First-principles data

rhombohedral CaCN<sub>2</sub> (space group R-3m) (-2.4% uniaxial strain along [11-20]) was studied in PBE, where its CBM effective mass equals 0.61 mₑ.
Within PBEsol, orthorhombic Ge<sub>2</sub>N<sub>2</sub>O (space group Cmc2<sub>1</sub>) (-1.5% uniaxial strain along [001], other dimensions held) is found to have a CBM effective mass of 0.32 mₑ.
Within PBEsol, trigonal In<sub>2</sub>AlGa<sub>3</sub>N<sub>6</sub> (space group P31m) (+1.5% uniaxial strain along [1-100]) is found to have a CBM effective mass of 0.13 mₑ.
monoclinic Zn<sub>2</sub>SeTe (space group Pm) (-1.5% biaxial strain in the (001) plane) was studied in r2SCAN, where its CBM effective mass equals 0.12 mₑ.
rhombohedral Ti<sub>2</sub>InLiO<sub>6</sub> (space group R3) was studied in PBEsol, where its CBM effective mass equals 2.59 mₑ.
Within PBE+D3(BJ), rhombohedral InSbSe<sub>2</sub>Te (space group R3m) (remark: doubtful: the gap is so narrow that the bands may be inverted) is found to have a CBM effective mass of 0.21 mₑ.
tetragonal MnSr<sub>2</sub>O<sub>4</sub> (space group I4/mmm) (+2% uniaxial strain along [110]) was studied in r2SCAN (remark: doubtful), where its CBM effective mass equals 0.38 mₑ.
Ba2AlNbO6 (space group Fm-3m) was studied in PBE (remark: doubtful), where its CBM effective mass equals 0.96 mₑ.
Within PBEsol, tetragonal ZrGeTiSiO<sub>8</sub> (space group I-4m2) (at 10 GPa) is found to have a CBM effective mass of 0.40 mₑ.
orthorhombic Cs<sub>2</sub>Te<sub>3</sub> (space group Cmc2<sub>1</sub>) was studied in PBEsol, where its CBM effective mass equals 0.57 mₑ.
Within LDA, tetragonal Ti<sub>3</sub>ZrO<sub>8</sub> (space group P-4m2) is found to have a CBM effective mass of 0.59 mₑ.
trigonal Zn<sub>2</sub>CdMgO<sub>4</sub> (space group P3m1) (+1.5% biaxial strain in the (0001) plane) was studied in mBJ, where its CBM effective mass equals 0.42 mₑ.